DFT results

RPBE predicts that N diffusion along the Σ3 (111)[1-10] symmetric tilt grain boundary in bcc Mo (remark: the same calculation in r2SCAN missed its lab check) has a segregation energy from the energetically most favorable site in bulk molybdenum (negative if exothermic) of -2.25 eV.